{"formula": "Cs2Hg2Br2I3Cl", "sg": "Pm", "case": "+0.8% uniaxial strain along [001]", "xc": "r2SCAN", "effective mass of electrons [m₀]": 0.66}
{"formula": "Bi2Se3S", "sg": "Cm", "xc": "r²SCAN+D3(BJ)", "remark": "doubtful", "effective mass of electrons [m₀]": 0.26}
{"formula": "YLuO3", "sg": "R-3c", "xc": "WC", "effective mass of electrons [m₀]": 0.45}
{"formula": "CsNaPdSe2", "sg": "Imm2", "xc": "LDA", "effective mass of electrons [m₀]": 0.59}
{"formula": "CN", "sg": "Pnnm", "xc": "HSE06", "remark": "doubtful: the k-points may have missed a band edge, or a crossing of bands", "effective mass of electrons [m₀]": 0.98}
{"formula": "C3Cl3N3", "sg": "C2/c", "case": "at 2 GPa", "xc": "r²SCAN+D4", "effective mass of electrons [m₀]": 2.18}
{"formula": "C3H5ClN2O", "sg": "P21/c", "xc": "r²SCAN+rVV10", "effective mass of electrons [m₀]": 1.92}
{"formula": "C7H8O2Te", "sg": "P-1", "xc": "rVV10", "effective mass of electrons [m₀]": 2.17}
{"formula": "C6H6Se4", "sg": "P21", "case": "P = 1.5 GPa", "xc": "r²SCAN+D3(BJ)", "effective mass of electrons [m₀]": 2.21}
{"formula": "C2I4O2Pt2", "sg": "C2/c", "xc": "r²SCAN+D3(BJ)", "remark": "doubtful: the result may have an error that comes from the set-up or the analysis", "effective mass of electrons [m₀]": 2.32}
{"formula": "Tl2PbBr4", "sg": "C2/m", "case": "-3.6% uniaxial strain along [100]", "xc": "GLLB-SC", "effective mass of electrons [m₀]": 0.35}
{"formula": "C12H8O4S4", "sg": "C2221", "case": "ε_biax = +2.4% in the (001) plane", "xc": "r²SCAN+D3(BJ)-ATM", "effective mass of electrons [m₀]": 2.02}